DFT results

ordered In0.25Al0.75P [P-43m, cubic], titanium interstitial, ordered alloy | r2SCAN (remark: this charge state isn't settled) | distance between Ti and its nearest neighbor P in the -1 charge state 2.54 Å